## one Na atom on free-standing monolayer 1H-MoS2 with one S vacancy in the upper face, at 4% biaxial tension, where it lands from above
r2SCAN+rVV10 results
r_min(Na–S): 3.10 Å